silver zinc indium sulfide Ag2ZnIn2S5 [Cm] / r2SCAN / bulk elastic modulus: 62 GPa